Simulation summary

4H-SiC (space group No. 186), C-on-Si antisite adjacent to the C self-interstitial, 4H polytype, charge +1, Cs symmetry, atom: one of the defect's two C, with 3 C as neighbours / r²SCAN / on-site force constant along the stiffest axis (all other atoms fixed): 55.6 eV/Å² / intermediate principal value of the onsite force-constant tensor Φii (all other atoms clamped): 31.7 eV/Å² / self-force constant along the softest principal axis with the rest of the lattice frozen: 11.0 eV/Å²
α-quartz SiO2 (space group P3221), N on O's site, charge -1, C1 symmetry, atom: the defect's N, with 2 Si as neighbours / r²SCAN / on-site force constant along the stiffest axis (all other atoms fixed): 71.3 eV/Å² / intermediate principal value of the onsite force-constant tensor Φii (all other atoms clamped): 14.4 eV/Å² / self-force constant along the softest principal axis with the rest of the lattice frozen: 5.11 eV/Å²
monoclinic ZrO₂ (space group No. 14), C-for-O substitution adjacent to a Mg-for-Zr substitution, charge +4, at a 3-fold site of O, C1 symmetry, atom: the defect's C, with 3 O, 1 Mg and 2 Zr as neighbours / r²SCAN / on-site force constant along the stiffest axis (all other atoms fixed): 85.3 eV/Å² / intermediate principal value of the onsite force-constant tensor Φii (all other atoms clamped): 67.8 eV/Å² / self-force constant along the softest principal axis with the rest of the lattice frozen: 22.6 eV/Å²
beta-Si₃N₄ (space group No. 176), C-for-Si substitution adjacent to a Hf-for-Si substitution, charge +1, C1 symmetry, atom: the defect's C, with 3 N as neighbours / r²SCAN / on-site force constant along the stiffest axis (all other atoms fixed): 58.9 eV/Å² / intermediate principal value of the onsite force-constant tensor Φii (all other atoms clamped): 52.9 eV/Å² / self-force constant along the softest principal axis with the rest of the lattice frozen: 17.9 eV/Å²
beta-Ga₂O₃, Be-for-Ga substitution adjacent to a S-for-O substitution, charge +3, at a 6-fold site of Ga and a 4-fold site of O, C1 but nearly Cs symmetry, atom: the defect's S, with 2 O, 1 Be and 1 Ga as neighbours / r²SCAN (remark: the structure may be metastable in r2SCAN) / on-site force constant along the stiffest axis (all other atoms fixed): 40.2 eV/Å² / intermediate principal value of the onsite force-constant tensor Φii (all other atoms clamped): 36.1 eV/Å² / self-force constant along the softest principal axis with the rest of the lattice frozen: 16.3 eV/Å²
alpha-GaN, Si-for-Ga substitution adjacent to interstitial H, charge 0, Cs symmetry, atom: the defect's H, with 1 Si and 2 Ga as neighbours / r²SCAN / on-site force constant along the stiffest axis (all other atoms fixed): 11.3 eV/Å² / intermediate principal value of the onsite force-constant tensor Φii (all other atoms clamped): 7.67 eV/Å² / self-force constant along the softest principal axis with the rest of the lattice frozen: 6.43 eV/Å² / harmonic ZPE(H) − ZPE(D): 81 meV
monoclinic HfO₂ (space group No. 14), interstitial C, charge +1, C1 symmetry, atom: the defect's C, with 2 O and 2 Hf as neighbours / r²SCAN / on-site force constant along the stiffest axis (all other atoms fixed): 34.3 eV/Å² / intermediate principal value of the onsite force-constant tensor Φii (all other atoms clamped): 23.5 eV/Å² / self-force constant along the softest principal axis with the rest of the lattice frozen: 8.45 eV/Å²
zinc-blende SiGe (space group F-43m), interstitial Si, an ordered alloy, charge 0, C1 symmetry, atom: the defect's Si, with 4 Si and 1 Ge as neighbours / r²SCAN / on-site force constant along the stiffest axis (all other atoms fixed): 13.8 eV/Å² / intermediate principal value of the onsite force-constant tensor Φii (all other atoms clamped): 12.7 eV/Å² / self-force constant along the softest principal axis with the rest of the lattice frozen: 8.35 eV/Å²
diamond cubic Si (space group Fd-3m), Au on Si's site next to N on Si's site, charge +1, Cs symmetry, atom: the defect's N, with 3 Si as neighbours / r²SCAN / on-site force constant along the stiffest axis (all other atoms fixed): 17.3 eV/Å² / intermediate principal value of the onsite force-constant tensor Φii (all other atoms clamped): 17.3 eV/Å² / self-force constant along the softest principal axis with the rest of the lattice frozen: 5.51 eV/Å²
InGaZnO₄ (space group No. 10), Sn-for-Ga substitution adjacent to the O self-interstitial, Ga and Zn ordered in rows, charge -1, Cs symmetry, atom: the defect's O, with 2 Zn and 1 Sn as neighbours / r²SCAN (remark: further local modes may be missing) / on-site force constant along the stiffest axis (all other atoms fixed): 33.3 eV/Å² / intermediate principal value of the onsite force-constant tensor Φii (all other atoms clamped): 27.4 eV/Å² / self-force constant along the softest principal axis with the rest of the lattice frozen: 4.05 eV/Å²
Ge-I, N on a lattice site adjacent to Si on a lattice site, at the measured lattice, charge 0, Cs symmetry, atom: the defect's Si, with 1 N and 3 Ge as neighbours / r²SCAN / on-site force constant along the stiffest axis (all other atoms fixed): 17.9 eV/Å² / intermediate principal value of the onsite force-constant tensor Φii (all other atoms clamped): 11.8 eV/Å² / self-force constant along the softest principal axis with the rest of the lattice frozen: 11.1 eV/Å²
Si2N2O (space group Cmc21), C on N's site next to a vacancy of O, charge 0, C1 symmetry, atom: the defect's C, with 3 Si as neighbours / r²SCAN / on-site force constant along the stiffest axis (all other atoms fixed): 34.0 eV/Å² / intermediate principal value of the onsite force-constant tensor Φii (all other atoms clamped): 33.2 eV/Å² / self-force constant along the softest principal axis with the rest of the lattice frozen: 7.72 eV/Å²
bixbyite In2O3 (space group Ia-3), Hf on In's site next to interstitial O, charge +1, C1 symmetry, atom: the defect's O, with 1 O, 1 Hf and 1 In as neighbours / r²SCAN / on-site force constant along the stiffest axis (all other atoms fixed): 30.1 eV/Å² / intermediate principal value of the onsite force-constant tensor Φii (all other atoms clamped): 16.3 eV/Å² / self-force constant along the softest principal axis with the rest of the lattice frozen: 3.60 eV/Å²
hexagonal BN, C-for-B substitution, at the measured lattice, charge +1, D3h symmetry, atom: the defect's C, with 3 N as neighbours / r²SCAN / on-site force constant along the stiffest axis (all other atoms fixed): 63.8 eV/Å² / intermediate principal value of the onsite force-constant tensor Φii (all other atoms clamped): 63.4 eV/Å² / self-force constant along the softest principal axis with the rest of the lattice frozen: 20.9 eV/Å²
α-Al2O3 (space group R-3c), C on Al's site next to a vacancy of O, charge +3, C1 symmetry, atom: the defect's C, with 3 O as neighbours / r²SCAN / on-site force constant along the stiffest axis (all other atoms fixed): 73.9 eV/Å² / intermediate principal value of the onsite force-constant tensor Φii (all other atoms clamped): 69.9 eV/Å² / self-force constant along the softest principal axis with the rest of the lattice frozen: 22.4 eV/Å²
2H-MoS₂, C-for-S substitution, 2H polytype, at the measured lattice, charge 0, C3v symmetry, atom: the defect's C, with 3 Mo as neighbours / r²SCAN / on-site force constant along the stiffest axis (all other atoms fixed): 16.2 eV/Å² / intermediate principal value of the onsite force-constant tensor Φii (all other atoms clamped): 15.7 eV/Å² / self-force constant along the softest principal axis with the rest of the lattice frozen: 14.3 eV/Å²
2H-AlN, C-for-N substitution adjacent to a Ge-for-Al substitution, charge +1, Cs symmetry, atom: the defect's C, with 1 Ge and 3 Al as neighbours / r²SCAN / on-site force constant along the stiffest axis (all other atoms fixed): 25.5 eV/Å² / intermediate principal value of the onsite force-constant tensor Φii (all other atoms clamped): 16.4 eV/Å² / self-force constant along the softest principal axis with the rest of the lattice frozen: 12.7 eV/Å²
CuAu-I ordered In₀.₅Ga₀.₅As (space group No. 115), As vacancy adjacent to interstitial H, In and Ga in alternate (001) planes (the real alloy is mostly random), charge 0, Cs symmetry, atom: the defect's H, with 1 Ga as neighbours / r²SCAN (remark: the structure may be metastable in r2SCAN) / on-site force constant along the stiffest axis (all other atoms fixed): 12.9 eV/Å² / intermediate principal value of the onsite force-constant tensor Φii (all other atoms clamped): 0.95 eV/Å² / self-force constant along the softest principal axis with the rest of the lattice frozen: 0.86 eV/Å² / harmonic ZPE(H) − ZPE(D): 51 meV